When La3Ti2N3O4 (No. 119) is calculated with GGA-PBEsol, the theoretical smallest direct gap is 0.930 eV.